Calculated properties

## pristine Co(0001), surface Co atom (bonded to 9 Co, and to W of the adsorbate; level with the adsorbate-free surface's top heavy atom) beside the adsorbed product of the step WF5* → WF4* + F* (earlier: WF6 dissociates at its bond to F), at a coverage of 1.19/nm²
r²SCAN ΔSCF on r²SCAN+rVV10 geometries results
remark: its lab check passed, but had no case like this; its calibration, in a metal, may not carry over; the product may have lower forms; about the mean of a spin-split line
Co 2p3/2 BE (vs. E_F, one-point calibration to experiment): 778.83 eV